{"formula": "MgHf6Zr", "sg": "Amm2", "xc": "DFT-r2SCAN", "nearest neighbours (Hf–Hf) [Å]": 3.11, "nearest neighbours (Mg–Hf) [Å]": 3.12, "nearest neighbours (Mg–Zr) [Å]": 3.13}
{"formula": "beta-K2SO4-type cesium tetrachlorozincate", "xc": "r²SCAN+rVV10", "nearest neighbours (Zn–Cl) [Å]": 2.25, "nearest neighbours (Cs–Cl) [Å]": 3.43}
{"formula": "Nb2RhAu", "sg": "P4/mmm", "xc": "DFT-r2SCAN", "nearest neighbours (Nb–Nb) [Å]": 2.81, "nearest neighbours (Rh–Au) [Å]": 2.81}
{"formula": "YPtIn6", "sg": "P4/mmm", "xc": "DFT-r2SCAN", "nearest neighbours (In–In) [Å]": 2.71, "nearest neighbours (Pt–In) [Å]": 2.76, "nearest neighbours (Y–In) [Å]": 3.47}